Calculated properties

intermediate in the aqueous cleavage of the Hf-O bond of HfF3-OSi(OH)3 (a cluster model of a silicate of Hf) by HF with H3O⁺, 3 further explicit waters, etchant at 1 mol/L, its parts already together, a path on which the metal first binds the new group; at this point: with the bond whole and a new group other than water on the metal | ωB97M-V/SMD//B3LYP-D4 | Hf–O(leaving group) Wiberg bond index 0.31 | IAO atomic charge at the Hf centre 1.93 e | IAO charge on the leaving O -0.85 e